{"formula": "BiBrILaO2", "sg": "Imm2", "xc": "rev-vdW-DF2", "median energy of optical transitions [eV]": 5.380, "excess enthalpy over a mechanical mixture of P4mm LaBiO2I2 and P4mm LaBiO2Br2 [meV atom⁻¹]": 9.652}
{"formula": "GaIn3S8Sr2", "sg": "P222", "xc": "DD-r2SCANH", "median energy of optical transitions [eV]": 7.606}
{"formula": "Al2K2SSe3", "sg": "P1", "xc": "HSE06+BSE", "median energy of optical transitions [eV]": 6.232}
{"formula": "B20 OsSi", "xc": "HSE", "median energy of optical transitions [eV]": 5.007}
{"formula": "Ba3OS4Si", "sg": "R3m", "xc": "GGA-PBEsol", "median energy of optical transitions [eV]": 6.171, "excess enthalpy over a mechanical mixture of P-43m Ba3SiO5 and P-43m Ba3SiS5 [meV atom⁻¹]": -24.51}
{"formula": "Ag3AsS4", "sg": "Pmn2_1", "xc": "revTPSS", "median energy of optical transitions [eV]": 4.201}
{"formula": "I4PSb3Zn4", "sg": "Cm", "xc": "rev-vdW-DF2", "median energy of optical transitions [eV]": 3.901, "excess enthalpy over a mechanical mixture of Cmcm ZnSbI and Cmcm ZnPI [meV atom⁻¹]": 1.254}
{"formula": "Cu2HgGeTe2S2", "sg": "Fmm2", "xc": "TASK", "median energy of optical transitions [eV]": 3.179}
{"formula": "AgH4K3", "sg": "Imm2", "xc": "GGA-PBEsol", "median energy of optical transitions [eV]": 4.592}
{"formula": "AlAsIn2Sb2", "sg": "P1", "xc": "GGA-PBEsol", "median energy of optical transitions [eV]": 2.887}
{"formula": "Al5Ga6InO18", "sg": "P1", "xc": "HSE", "median energy of optical transitions [eV]": 12.60}
{"formula": "Al3C3Ga", "sg": "Pm", "xc": "HSE", "median energy of optical transitions [eV]": 6.652}
{"formula": "AlIn2Ga3PAs5", "sg": "R3", "xc": "HSE", "median energy of optical transitions [eV]": 4.718, "excess enthalpy over a mechanical mixture of R3 In3Ga3PAs5 and R3 Al3Ga3PAs5 [meV atom⁻¹]": -0.285}
{"formula": "FrLi3S2", "sg": "P-3m1", "xc": "GGA-PBEsol", "median energy of optical transitions [eV]": 5.662}
{"formula": "Al2CaMg2N4", "sg": "Cm", "xc": "r²SCAN", "median energy of optical transitions [eV]": 7.490}
{"formula": "Ba3P2S8", "sg": "P-3m1", "xc": "r²SCAN", "median energy of optical transitions [eV]": 6.992}
{"formula": "Ge2O7Sc2", "sg": "Fd-3m", "xc": "r2SCAN0", "median energy of optical transitions [eV]": 11.60}
{"formula": "CSi", "sg": "P3m1", "xc": "DFT-LDA", "median energy of optical transitions [eV]": 7.317}
{"formula": "As4Mg", "sg": "P2_1/c", "xc": "SCAN+rVV10", "median energy of optical transitions [eV]": 3.819}
{"formula": "BaAl4O7", "sg": "Pmn21", "case": "Ga substituting for Al (site 2 of 2), 6.25% Ga", "xc": "r²SCAN", "median energy of optical transitions [eV]": 11.92}
{"formula": "BiLa2O8Sb", "sg": "C2", "xc": "HSE", "median energy of optical transitions [eV]": 9.991, "excess enthalpy over a mechanical mixture of C2/c LaBiO4 and C2/c LaSbO4 [meV atom⁻¹]": 6.317}
{"formula": "S3Se3TiZr2", "sg": "R3", "xc": "CAM-B3LYP", "median energy of optical transitions [eV]": 7.124}
{"formula": "Ca2PbS6SrZn2", "sg": "Amm2", "xc": "GGA-PBEsol", "median energy of optical transitions [eV]": 5.062}
{"formula": "LiRb2Sb", "sg": "Cmcm", "xc": "GGA-PBEsol", "median energy of optical transitions [eV]": 2.643}
{"formula": "stannite Cu2CdSnS4", "sg": "I-42m", "xc": "GGA-PBEsol", "remark": "doubtful: two programs disagree under PBEsol", "median energy of optical transitions [eV]": 3.012}
{"formula": "Ca2MgS2Te", "sg": "Immm", "xc": "DSH", "median energy of optical transitions [eV]": 7.163}
{"formula": "Mg3ZnHf4N8", "sg": "C2", "xc": "HSE", "median energy of optical transitions [eV]": 7.814, "excess enthalpy over a mechanical mixture of I-42d ZnHfN2 and I-42d MgHfN2 [meV atom⁻¹]": -0.022}
{"formula": "LuO8Ta2Y", "sg": "I-4", "xc": "GGA-PBEsol", "median energy of optical transitions [eV]": 8.449}
{"formula": "Sc2CrO6", "sg": "I-42m", "xc": "GW (G0W0 from r2SCAN)", "median energy of optical transitions [eV]": 8.068}
{"formula": "S3TeZn4", "sg": "Cm", "xc": "HSE", "median energy of optical transitions [eV]": 6.590}
{"formula": "Cs2Rb4Au6Sb3As", "sg": "Pm", "xc": "r2SCAN0", "median energy of optical transitions [eV]": 4.380}
{"formula": "AlAsGaInSb2", "sg": "P1", "xc": "GGA-PBEsol", "median energy of optical transitions [eV]": 3.065, "excess enthalpy over a mechanical mixture of Cm Ga2AlAsSb2 and Cm In2AlAsSb2 [meV atom⁻¹]": -4.802}